Simulation summary

| formula | method | base-10 logarithm of the contact resistivity in Ω·cm² |
|---|---|---|
| boron dopant replacing silicon at site 4 of atomic plane 4 (coordinated by 4 Si) at the interface between silicon and amorphous Ti0.50Si0.50, sample 14 | a tunnelling model on HSE06 + spin-orbit coupling | -9.14 |
| Al for Ge in plane 2 (site 4, with 1 Ti, 3 Ge and 1 Si as neighbours) at a contact of amorphous Ti0.33(Si,Ge)0.67 on Si0.5Ge0.5, sample 4 | a tunnelling model on HSE06 + spin-orbit coupling | -9.05 |
| Al for Si in plane 4 (site 1, with 4 Si as neighbours) at a contact of amorphous Ti0.50Si0.50 on Si, sample 14 | a tunnelling model on HSE06 + spin-orbit coupling | -9.16 |
| sulfur dopant replacing silicon at site 1 of atomic plane 2 (coordinated by 4 Si) at the interface between silicon and amorphous Ti0.50Si0.50, sample 14 | a tunnelling model on HSE06 + spin-orbit coupling | -9.12 |
| phosphorus impurity in a cavity of the amorphous Ti0.50(Si,Ge)0.50 overlayer at its contact with the Si0.5Ge0.5 substrate (site 1, neighbouring 1 Ti, 2 Ge and 4 Si, sample 14) | a tunnelling model on HSE06 + spin-orbit coupling | -8.75 |
| Ga_Si in the film at the a-Ti0.50(Si,Ge)0.50/Si0.5Ge0.5 interface (sample 11, site 1, coordination: 2 Ge, 2 Si) | a tunnelling model on r2SCAN (our DFT code, on VASP's structure, k points: 4) | -9.25 |
| Ga for Si in plane 1 (site 3, with 4 Ti and 2 Si as neighbours) at a contact of amorphous Ti0.50Si0.50 on Si, sample 6 | a tunnelling model on HSE06 + spin-orbit coupling | -8.33 |
| arsenic dopant replacing silicon at site 4 of atomic plane 4 (coordinated by 4 Si) at the interface between silicon and amorphous Ti0.50Si0.50, sample 14 | a tunnelling model on HSE06 + spin-orbit coupling | -9.45 |
| P substituting for Si in atomic layer 2 of the interface between amorphous Ti0.50Si0.50 and Si (site 1, coordinated by 1 Ti and 4 Si, sample 7) | a tunnelling model on r2SCAN (VASP, relaxed) | -9.33 |
| substitutional S on Si site 4 (4 Si neighbours) in plane 5 of the a-Ti0.50(Si,Ge)0.50/Si0.5Ge0.5 interface (wide sample 5) | a tunnelling model on HSE06 + spin-orbit coupling | -9.19 |
| Sb for Si in plane 2 (site 1, with 4 Si as neighbours) at a contact of amorphous Pt0.50Si0.50 on Si, sample 4 | a tunnelling model on HSE06 + spin-orbit coupling | -8.87 |
| a-Ti0.50Ge0.50/Ge contact sample 2 with interstitial In in the film (site 3, neighbors: 2 Ti, 8 Ge) | a tunnelling model on HSE06 + spin-orbit coupling | -8.94 |
| B for Ge in the film (site 3, with 4 Ti and 3 Si as neighbours) at a contact of amorphous Ti0.50(Si,Ge)0.50 on Si0.5Ge0.5, wide sample 3 | a tunnelling model on HSE06 + spin-orbit coupling | -8.71 |
| Se-on-Si defect in atomic layer 5 (site 8, next to 4 Si atoms) of the Si/amorphous Ti0.50Si0.50 junction, wide sample 1 | a tunnelling model on HSE06 + spin-orbit coupling | -9.45 |
| In for Si in plane 2 (site 1, with 4 Si as neighbours) at a contact of amorphous Ti0.33Si0.67 on Si, sample 2 | a tunnelling model on HSE06 + spin-orbit coupling | -8.82 |
| P in a void of the film (site 2, with 3 Zr and 3 Si as neighbours) at a contact of amorphous Zr0.50Si0.50 on Si, sample 2 | a tunnelling model on HSE06 + spin-orbit coupling | -8.72 |
| antimony dopant replacing silicon at site 1 of atomic plane 2 (coordinated by 4 Si) at the interface between silicon and amorphous Mo0.33Si0.67, sample 4 | a tunnelling model on HSE06 + spin-orbit coupling | -9.05 |
| Sb for Si in the film (site 3, with 3 Ti, 1 Ge and 2 Si as neighbours) at a contact of amorphous Ti0.50(Si,Ge)0.50 on Si0.5Ge0.5, sample 17 | a tunnelling model on HSE06 + spin-orbit coupling | -8.75 |
| In-doped a-Ti0.50(Si,Ge)0.50/Si0.5Ge0.5 contact stack (wide sample 3, dopant occupying Ge site 17 in the film, next to 5 Ti, 1 Ge and 3 Si) | a tunnelling model on HSE06 + spin-orbit coupling | -8.82 |
| Ga for Si in plane 2 (site 4, with 2 Co and 3 Si as neighbours) at a contact of amorphous Co0.50Si0.50 on Si, sample 1 | a tunnelling model on HSE06 + spin-orbit coupling | -9.00 |
| a-Ni0.50Si0.50/Si contact sample 3 with interstitial P in the film (site 2, neighbors: 1 Ni, 6 Si) | a tunnelling model on HSE06 + spin-orbit coupling | -8.82 |